DFT results

Si3Ge (space group C2, No. 5) | GFN1-xTB (tight binding) | mixing energy relative to Ge and Si in the P43212 structure: -61.57 meV per atom